Computed values

Q: What does r2SCAN+rVV10 give for Th3P4-type La3Te4?
A: The net moment is 0.00 μB per atom.